Computed values

- short-circuited Pt(111)/Hf0.5Zr0.5O2(111)/Pt(111) capacitor with the film in the ferroelectric Pca2_1 phase, 6 cation planes thick, ordered alloy, fcc Pt strained to fit the film, abrupt single-domain model, polarization counted from cubic fluorite, with 1/2 O removed for each outermost cation at its top interface: PBEsol with a finer k-mesh on r2SCAN+rVV10 geometries (remark: not checked against measurements; an electrode reconstructed) energy per unit area for upward polarization relative to downward 0.06 J/m²
- a shorted capacitor of tetragonal (P4mm) PbZr0.5Ti0.5O3 (001) between Ni(001) electrodes, 16 cation planes thick, ending in (Zr,Ti)O2 below and PbO above, ordered alloy, fcc Ni strained to fit the film, single domain: PBEsol on r2SCAN+rVV10 geometries (remark: not checked against measurements; an interface reacted) energy per unit area for upward polarization relative to downward -0.40 J/m²
- shorted capacitor of polar (Pca21) Hf0.5Zr0.5O2 (001) on Ti-ended TiN(111) and under Au(111), 8 cation planes thick, ordered alloy, rock-salt TiN and fcc Au strained to fit the film, abrupt single-domain model, polarization counted from cubic fluorite: PBEsol with a finer k-mesh on r2SCAN+rVV10 geometries (remark: not checked against measurements; an electrode reconstructed) energy per unit area for upward polarization relative to downward -1.63 J/m²
- short-circuited TiN(111)/ZrO2(001)/TiN(111) capacitor with a polar Pca2_1 film and Ti-terminated electrodes, 8 cation planes thick, rock-salt TiN strained to fit the film, abrupt single-domain model, polarization counted from cubic fluorite, with 1/2 O removed for each outermost cation at its top interface: spin-polarized r2SCAN+rVV10 on geometries relaxed without spin (remark: not checked against measurements) energy per unit area for upward polarization relative to downward -0.01 J/m²